DFT results

r2SCAN meta-GGA predicts that 99Ru Mössbauer spectroscopy of NiRuF<sub>6</sub> [#148] has an isomer shift against Ru metal (Ru) of -0.37 mm/s, a quadrupole coupling (Ru) of 1.86 mm/s, a field gradient Vzz (Ru) of 24.0 ×10²¹ V/m² and a field gradient's asymmetry (Ru) of 0.05.